Simulation summary

Within HSE06 ΔSCF on r²SCAN+rVV10 geometries, a surface Ge atom (bonded to 3 Ge, and to I of the adsorbate; 0.5 Å below the adsorbate-free surface's top heavy atom) beside reacted HI (split into I (on Ge) and H (on Ge)) on clean Ge(100)-p(2×2) with buckled dimers (coverage 0.78 per nm²) (remark: its lab check passed, but had no case like this; a 3p hole stands in for the 3d one; other products may be lower) is found to have a binding energy Eb of the germanium 3d5/2 level with respect to the vacuum level of the surface without adsorbates (calibrated to one measured line) of 34.16 eV and an EB(Ge 3d5/2) − EB(substrate Ge 3d5/2) of 0.33 eV. Within r²SCAN+rVV10, the band of the bend of OH bonded to Si (mixed with the antisymmetric Si-O stretch of OH bonded to Si; the 2nd highest in wavenumber of 3 such; one mode per cell) at the reacting site after the step (O)2Hf(NEtMe)2* + H2O → (O)2Hf(NEtMe)(OH)* + HNEtMe (earlier: Hf(NEtMe)4 binds at O-H and loses NEtMe as HNEtMe, then the grafted group loses NEtMe as HNEtMe to another O-H) on amorphous SiO2 with 4.1 OH per nm² (1.5 nm² cell) (remark: not checked against measurements; one small patch, and a learned potential made the glass; the product may have lower forms) is found to have an out-of-plane IR intensity per cell of 21 km/mol. A defect pair of a Si interstitial and substitutional Sb in diamond cubic silicon (net spin 0 μB at charge +1 and 1 μB at charge 0, in a metastable form at charge +1 and 0) was studied in r²SCAN (remark: such values missed their lab check), where its emission FWHM at 0 K for electron capture in charge state +1 equals 0.07 eV and its PL band width W(0 K) for hole capture by the 0 state equals 0.08 eV. Within GGA-PBEsol, the band of the antisymmetric deformation of CH3 bonded to O (mixed with the umbrella of CH3 bonded to O; 4 modes per cell) at the reacting site after the step O-H* + SiPh(OMe)3 → O-SiPh(OMe)2* + MeOH on hydroxyl-terminated α-Al2O3(0001) (15.3 μ-OH/nm²) (1.4 nm² cell) (remark: not checked against measurements; the product may have lower forms; rough, from few k-points) is found to have an in-plane infrared intensity Ix + Iy per cell of 21 km/mol. A C atom (bonded to 1 Cl at 1.77 Å and 3 Si at 1.87 to 1.88 Å; bonded to the added Cl; 1.0 Å into the 4H-SiC from the interface at the C face (000-1) of 4H-SiC) at a C dangling bond (backed by three Si) with added Cl (charge 0; 0.1 Å into the 4H-SiC from the interface at the C face (000-1) of 4H-SiC) in a stack of SiO2 on the {0001} faces of 4H-SiC was studied in HSE06 ΔSCF (remark: atoms' shifts narrowly missed their lab check; one small model of the interface), where its C 1s core-level shift (CLS) referenced to the same atom in the defect-free cell equals 1.19 eV. Within r²SCAN, a defect pair of a vacancy on the Zn sublattice and a Ga-on-Zn antisite in IGZO in P2/m, #10 (with its cations ordered, net spin 1 μB at charge 0 and 0 μB at charge -1) (remark: one charge is never the lowest (negative U); such energies were too low in their lab check) is found to have a vertical luminescence energy for conduction-band electron capture, initial defect charge 0 of 1.24 eV and a vertical optical ionization energy, hole to the valence band, initial charge state 0 of 0.55 eV. Within r²SCAN, dissolved Sb in ZrSi2 in Cmcm (rich limits set by the pure elements or spontaneous vacancies, ignoring other compounds) (remark: this method missed its lab check) is found to have a Q (V_Si mechanism, equilibrium, Zr-rich, from the most stable site) of 0.84 eV and an equilibrium activation energy Q for diffusion via Si vacancies in the Si-rich limit, measured from its lowest-energy site of 1.63 eV. Within a mean-field microkinetic model on r²SCAN+rVV10//rev-vdW-DF2 (worse than guessing on published processes), thermal ALD of Ni on Ni(111) using Ni(dmap)2 followed by H2O (doses: 10 Pa for 2 s then 100 Pa for 10 s, with 5 s purges, dmap: 1-dimethylamino-2-propoxide) (remark: this model missed its lab check; the model has no sink for the precursor's carbon, so any that stays limits growth; no growth of Ni, with solid C favoured; that may be false, as this functional puts deposition too far uphill) is found to have a net Ni GPC at 100 °C of 0.00 atoms/nm². Si dangling bond back-bonded to one Ge, one O and one Si near the interface of HfO2/SiO2 on Si0.5Ge0.5(001) pseudomorphically strained to Si (0.7 Å into the Si0.5Ge0.5 from interface 1, the upper (001) face of Si0.5Ge0.5 against SiO2, total charge 0, reaction: among the atoms of Si• + H2S, a step that breaks Ge-Si, Hf-S and S-H and forms Si-H and Si-S) was studied in HISS (remark: one path at one site in one model; not checked against measurements), where its reaction energy (negative = exothermic) equals 0.20 eV. Within RPBE//rev-vdW-DF2, SiBr2N(CH3)2* dissociation into SiBrN(CH3)2* and Br* on the Si-terminated C49-TiSi2(021) surface (a < c < b) (remark: not checked against measurements) is found to have a reaction energy for separately adsorbed reactants and products of -0.69 eV. An In atom (with a share of the trapped electrons; neighbours O at 2.12, 2.12 and 2.18 Å; nearest metal In at 2.85 Å; 3.11 Å from the defect) at interstitial H (charge -1; as a hydroxyl; nearest metals Zn at 2.4 Å, In at 2.5 Å, Zn at 2.6 Å, In at 2.8 Å and In at 3.1 Å) in amorphous In-Zn oxide (In:Zn = 2:1) was studied in r²SCAN (remark: such values missed their lab check, which had only other elements; a learned potential made the glass; metals trap two of the electrons, and in HSE06 such forms are almost never as stable as charge +1; includes a lasting rearrangement of the glass), where its ¹¹⁵In quadrupolar coupling constant C_Q equals 254 MHz and its asymmetry parameter of the nuclear quadrupole interaction equals 0.47. Ga on Hf's site near the interface of amorphous HfO2 on amorphous In3GaZn2O8 (0.1 Å into the amorphous In3GaZn2O8 from interface 1, at a site bonded to 6 O) was studied in HSE (remark: one site in one model; a metastable level; the glass itself may hold the carrier; involves a charge at which the stack's own anions bond to each other; this method missed its lab check; includes rebonding), where its mass-weighted displacement ΔQ between charge states +1 and 0 equals 5.2 amu^½ Å. the reaction Rh(hfac)(CO)2* → Rh(hfac)(CO)* + CO* on Rh(100) (hfac: hexafluoroacetylacetonate) was studied in rev-vdW-DF2 (remark: this method puts whole depositions too far uphill), where its reaction energy for separately adsorbed reactants and products equals -0.08 eV. Within RPBE on r²SCAN geometries, Zn diffusion via vacancies in dimolybdenum carbide in Pbcn, #60 (on Mo's site, paired with a vacancy of Mo, axes a < c < b) (remark: the same calculation in r2SCAN missed its lab check) is found to have a Q at fixed vacancy concentration of 2.53 eV. one fluorine atom introduced into the amorphous Ta50Si20N30 structure (in one cell, at the highest saddle of the easiest endless path, with nearby atoms Ta 2.02, Ta 2.27, N 2.36 Å away, without zero-point energy) was studied in RPBE on rescaled r²SCAN geometries (remark: not checked against measurements; for H in metallic glasses such barriers are mostly above the measured ones; a learned potential made the glass), where its per-atom permeation barrier relative to gaseous F2 equals -0.19 eV. Within harmonic transition-state theory on RPBE//rev-vdW-DF2, the reaction Mo(PhEt)2* → Mo(cyclo[C(CHCH3)CHCHCHCHCH])(PhEt)* + H* on Mo(321) precovered with 5.4 CO per nm² (1.67 nm² cell, PhEt: ethylbenzene) (remark: an adsorbate's ring lies on the surface, and has nearly left its metal; the barrier may be too low, as DFT didn't follow the whole path; may be too fast, as any rise to the separated fragments isn't counted) is found to have a 200 °C forward rate constant, log10(k/s⁻¹) of 0.1, a 300 °C forward rate constant, log10(k/s⁻¹) of 2.2 and a 400 °C forward rate constant, log10(k/s⁻¹) of 3.6. Er-doped tetragonal (P42/nmc) HfO2 with Er on 6.25% of cation sites and compensating vacancies on 1.56% of O sites (clamped to the polar phase's (001) plane at -2% biaxial strain, in its own lowest orientation, one quasi-random Hf30Er2O63 cell) was studied in r²SCAN (remark: the same calculation in r2SCAN+rVV10 missed its lab check), where its energy relative to the polar orthorhombic Pca2_1 film equals 40.5 meV per formula unit. AlN (wurtzite), B content 4.17% and Y content 4.17% of cation sites (stress-free, one quasi-random Al44B2Y2N48 cell, uniform polarization reversal through the layered hexagonal structure) was studied in GGA-PBEsol (remark: the same calculation in r2SCAN+rVV10 missed its lab check; real films switch at far lower fields), where its intrinsic Ec from the steepest slope of the path (forward) equals 28.7 MV/cm and its theoretical intrinsic coercivity from the steepest slope of the polarization-reversal path, backward equals 29.2 MV/cm. R3m-structured InGaZnO4 with 4.9×10²⁰ F atoms per cubic centimeter in place of 1% of its O atoms (crystal with Ga and Zn in separate layers, periodic array of neutral dopants, site beside 1 Ga and 3 Zn, at the undoped r2SCAN lattice, site symmetry 3m, no spin-orbit coupling) was studied in LAK on r²SCAN geometries (remark: not checked against measurements; another form is close in energy, and other methods may prefer it), where its free electrons per dopant equals 1. Within RPBE on r²SCAN geometries, interstitial Be in NbSi2 in P6222 (remark: not checked against measurements) is found to have a Be defect formation energy (reference: elemental bulk Be) of 1.29 eV. Within PBE0-D3(BJ)//ωB97X-D3(BJ), the reaction of SiHCl(CH3)2 with HCl to form SiHCl2CH3 and CH4 in the gas phase (remark: the same calculation in ωB97M-V missed its lab check on activation energies) is found to have an enthalpy barrier at 298 K with respect to the free reactants on the singlet potential energy surface of 136.6 kJ mol⁻¹. gaseous Ru(OAc)2 (name: bis(acetato)ruthenium) was studied in G0W0@ωB97X-D3(BJ)//ωB97X-D3(BJ) (remark: not checked against measurements), where its IE of occupied level 19, numbered from the top with degenerate levels merged equals 30.2 eV and its IE of occupied level 20, numbered from the top with degenerate levels merged equals 33.4 eV. Within harmonic transition-state theory on optB88-vdW//rev-vdW-DF2, the I-loss step SiI2N(C(CH3)(NCH3))(CH3)* → SiIN(C(CH3)(NCH3))(CH3)* + I* on the mixed Ni/Si-terminated NiSi(010) slab (axes b < a < c) (remark: the same calculation in rev-vdW-DF2 missed its lab check on barriers) is found to have a 200 °C forward rate constant, log10(k/s⁻¹) of 12.1, a 300 °C forward rate constant, log10(k/s⁻¹) of 12.2, a 400 °C forward rate constant, log10(k/s⁻¹) of 12.2 and a log10 of the reverse reaction rate per site in s⁻¹ at unit coverages and 300 °C of 6.9. A defect pair of a Si substitutional on Hf and an Al substitutional on Hf in monoclinic hafnia in P21/c, #14 (charge 0, spin 1/2, about C1 symmetry, nucleus: Si with 4 O at 1.64 to 1.66 Å, part of the defect, 2.87 Å from the atom with the most spin) was studied in HSE (remark: a lower, rearranged state exists; the isotropic part lacks core polarization), where its ²⁹Si A-tensor principal component of least magnitude equals 16.5 MHz, its ²⁹Si hyperfine parameter A2 (principal values ordered by magnitude) equals 18.0 MHz and its ²⁹Si HF tensor principal value Aii (largest in magnitude) equals 18.8 MHz. The removal of one surface atom as NF3(g) on HfN(100) surface carrying 19.6 adsorbed fluorine atoms per nm², with no adsorbates beforehand (0.81 nm² cell) was studied in r²SCAN+rVV10 (remark: not checked against measurements; a rebuilt layer, which a real surface needn't reach; an upper bound; the slab may be too thin), where its removal energy at the easiest site found, with any ligands taken from the surface equals 17.47 eV. Within rev-vdW-DF2, the reaction AlH3F* → AlH3* + F* on Al-terminated D023-ZrAl3(110) (remark: this method puts whole depositions too far uphill) is found to have a reaction energy for separately adsorbed reactants and products of -0.21 eV. a bilayer of GaSe-type GaInTe2 (Te-Ga-In-Te from the bottom) in AbbA CbbC stacking (sites lettered from the bottom, anions in capitals) was studied in r²SCAN+rVV10 (remark: not checked against measurements), where its energy vs. the AbbA BaaB stacking equals 1.18 meV per unit cell, its Δφ (electrostatic potential in vacuum, above minus below) equals -253.7 mV and its sheet density of electrons donated by the lower layer to the upper layer equals 0.23 ×10¹² cm⁻². O-vacancy defect in an a-Sn-Zn-O film composition of Sn:Zn = 1:1 (atomic) (Fermi level at the conduction band minimum, against ½O2) was studied in HSE06 (relaxed in HSE06) (remark: a learned potential made the glass; not checked against measurements), where its formation energy standard deviation among defect sites, charge +2 equals 0.71 eV. Within r²SCAN, Sb diffusion via vacancies in ruthenium monosilicide in Pm-3m, #221 (on Si's site, paired with a vacancy of Si) (remark: this method missed its lab check) is found to have a Q at fixed vacancy concentration of 2.26 eV. The band of the skeletal bend at N bonded to two C and Hf (mixed with the skeletal bend at Hf bonded to three N and Si; 3 modes per cell) at the reacting site after the step Si-H* + Hf(NEtMe)4 → Si-Hf(NEtMe)3* + HNEtMe on Si0.5Ge0.5(100)-(2×1) at 1 ML H coverage (one H on each dimer atom) (1.2 nm² cell) was studied in GGA-PBEsol (remark: not checked against measurements; one random arrangement of the alloy; the product may have lower forms; rough, from few k-points), where its in-plane infrared intensity Ix + Iy per cell equals 18 km/mol. the gas-phase dissociation BCl2(dmae) → BCl2 + dmae (dmae: 2-dimethylaminoethoxo) was studied in CCSD(T)//ωB97X-D3(BJ) (remark: not checked against measurements), where its 0 K bond dissociation energy equals 6.51 eV. Within harmonic transition-state theory on optB88-vdW//rev-vdW-DF2, Zn(C2H5)2(a) + WCl5(a) → Zn(C2H5)2Cl(a) + WCl4(a) on a W(110) surface (remark: the same calculation in rev-vdW-DF2 missed its lab check on barriers; only an estimate, as no saddle converged) is found to have a log10 of the forward reaction rate per site in s⁻¹ at unit coverages and 200 °C of 6.1, a log10 of the forward reaction rate per site in s⁻¹ at unit coverages and 300 °C of 7.5 and a log10 of the forward reaction rate per site in s⁻¹ at unit coverages and 400 °C of 8.5.